First-principles data

We ran r2SCAN meta-GGA on MnNi3H4 in Pm-3m and found that its largest atomic moment is 3.13 μB, its magnetisation is 0.00 T, its size of the spin polarisation at Fermi level is 0.0 % and its lead of parallel spins over the best other order is -58 meV per magnetic atom.
When Li2NiFe2O5 in C2/m is calculated with r2SCAN+U, the largest atomic moment is 4.00 μB, the magnetisation is 1.28 T and the lead of parallel spins over the best other order is -43 meV per magnetic atom.
When tetragonal Y<sub>2</sub>MnFe<sub>2</sub>Si<sub>5</sub> in P4/mnc, No. 128 is calculated with DFT (PBEsol), the largest atomic moment is 1.20 μB, the magnetisation is 0.09 T, the size of the spin polarisation at Fermi level is 17 % and the lead of parallel spins over the best other order is 8 meV per magnetic atom.
When LiGd2MgAl2 in C2/m is calculated with r2SCAN meta-GGA, the largest atomic moment is 7.50 μB, the magnetisation is 0.00 T, the size of the spin polarisation at Fermi level is 0.0 % and the lead of parallel spins over the best other order is -64 meV per magnetic atom.
When CrMo2O6 in P42/mnm is calculated with DFT (PBE), the largest atomic moment is 1.98 μB, the magnetisation is 0.00 T, the size of the spin polarisation at Fermi level is 0.0 % and the lead of parallel spins over the best other order is -15 meV per magnetic atom.
We ran r2SCAN+U on trigonal Ba<sub>3</sub>VO<sub>3</sub>(BO<sub>3</sub>) in P-3, No. 147 and found that its largest atomic moment is 1.31 μB, its magnetisation is 0.00 T and its lead of parallel spins over the best other order is -163 meV per magnetic atom.
When rhombohedral Li<sub>8</sub>PaO<sub>6</sub> in R-3, No. 148 is calculated with r2SCAN+rVV10 (remark: the magnetic order is undecided), the largest atomic moment is 0.75 μB, the magnetisation is 0.00 T and the lead of parallel spins over the best other order is -0.3 meV per magnetic atom.
When monoclinic Ca<sub>2</sub>HfMoO<sub>6</sub> in P2<sub>1</sub>/c, No. 14 is calculated with r2SCAN+U, the largest atomic moment is 1.05 μB, the magnetisation is 0.00 T and the lead of parallel spins over the best other order is -37 meV per magnetic atom.
When Mn5FeAl2 in Amm2 is calculated with r2SCAN+rVV10, the largest atomic moment is 3.57 μB, the magnetisation is 0.48 T, the size of the spin polarisation at Fermi level is 14 % and the lead of parallel spins over the best other order is -12 meV per magnetic atom.
We ran r2SCAN+U on monoclinic Li<sub>4</sub>CoFe<sub>2</sub>O<sub>7</sub> in C2, No. 5 and found that its largest atomic moment is 3.68 μB, its magnetisation is 0.00 T and its lead of parallel spins over the best other order is -251.1 meV per magnetic atom.
We ran r2SCAN meta-GGA on orthorhombic LaNb<sub>2</sub>O<sub>6</sub> in Pmma, No. 51 (remark: the magnetic order is undecided) and found that its largest atomic moment is 0.10 μB, its magnetisation is 0.04 T, its size of the spin polarisation at Fermi level is 51 % and its lead of parallel spins over the best other order is 1 meV per magnetic atom.
When monoclinic OsN<sub>4</sub>F<sub>3</sub> in Cc, No. 9 is calculated with r2SCAN meta-GGA (remark: the magnetic order is undecided), the largest atomic moment is 0.43 μB, the magnetisation is 0.00 T and the lead of parallel spins over the best other order is -0.3 meV per magnetic atom.
When Co2S in Fm-3m is calculated with DFT (PBE), the largest atomic moment is 0.14 μB, the magnetisation is 0.09 T, the size of the spin polarisation at Fermi level is 62 % and the lead of parallel spins over the best other order is 1 meV per magnetic atom.
When NiS (B8, P63/mmc) is measured, the ordered moment is 1.5 μB (for Ni, 0 K). When rhombohedral NiS is calculated with r2SCAN meta-GGA, the largest atomic moment is 0.57 μB, the magnetisation is 0.00 T, the size of the spin polarisation at Fermi level is 0.0 % and the lead of parallel spins over the best other order is -5 meV per magnetic atom.
When orthorhombic GdO(NO<sub>3</sub>) in Aem2, No. 39 is calculated with r2SCAN+rVV10, the largest atomic moment is 6.84 μB, the magnetisation is 0.00 T and the lead of parallel spins over the best other order is -4 meV per magnetic atom.
We ran r2SCAN meta-GGA on monoclinic MnCr<sub>4</sub>VS<sub>8</sub> in C2/m, No. 12 and found that its largest atomic moment is 4.17 μB, its magnetisation is 0.00 T and its lead of parallel spins over the best other order is -70 meV per magnetic atom.